First-principles data

| Formula | Case | Method | Remark | Volume per cation site (at the transition state) [Å³] | Calculated band gap (at the transition state) [eV] |
|---|---|---|---|---|---|
| polar orthorhombic (Pca21) HfO2 with La on 12.5% of the cation sites and compensating vacancies on 3.12% of the O sites, with the dopants clustered on neighbouring sites | stress-free, Hf28La4O62 cell, lowest unconstrained path found for polarization reversal in 32 formula units | r2SCAN+rVV10 | the polar phase is strongly distorted | 34.57 | 4.5 |